DFT results

According to r²SCAN+rVV10, the $\mathrm{v_{Ba}}^{×}$ defect in In$_2$Ba$_4$O [I4$_1$/amd] (Ba-rich) has a formation energy of 1.2 eV.

According to r2SCAN, the $\mathrm{v_{O}}^{×}$ defect in ReCrBaO$_6$ [P312] (O-rich) has a formation energy of 3.9 eV.

At the r2SCAN level, a neutral S vacancy in Rb3SbS3 [P213] (S-rich) shows a formation energy of 2.4 eV.

According to r2SCAN, a neutral N vacancy in Sc2TiN3 [P-3m1] (N-rich) has a formation energy of 3.8 eV.

At the r2SCAN level, the $\mathrm{v_{Ga}}^{×}$ defect in GaLa$_2$Te [Cmcm] (Ga-rich) shows a formation energy of 2.3 eV.

According to r²SCAN+rVV10, the $\mathrm{v_{O}}^{×}$ defect in YBa$_5$O$_6$ [C2/m] (O-rich) has a formation energy of 6.8 eV.

According to r²SCAN+rVV10, the $\mathrm{v_{Sb}}^{×}$ defect in RhTbSb [Pnma] (Sb-rich) has a formation energy of 3.8 eV.

According to r2SCAN, the $\mathrm{v_{C}}^{×}$ defect in Cr$_3$Mo$_2$C$_2$ [C2/m] (C-rich) has a formation energy of 1.3 eV.

According to r2SCAN, the $\mathrm{v_{O}}^{×}$ defect in IrFeCa$_2$O$_6$ [P2$_1$/c] (O-rich) has a formation energy of 3.2 eV.

According to r2SCAN, the $\mathrm{v_{Co}}^{×}$ defect in GaCo$_6$Mn$_5$ [Cmmm] (Co-rich) has a formation energy of 1.7 eV.

According to r2SCAN, the $\mathrm{v_{Cr}}^{×}$ defect in Rh$_2$CrTe$_4$ [C2/m] (Cr-rich) has a formation energy of 0.0 eV.

According to r²SCAN+rVV10, the $\mathrm{v_{Se}}^{×}$ defect in Ta$_2$Te$_2$Se [C2/m] (Se-rich) has a formation energy of 3.6 eV.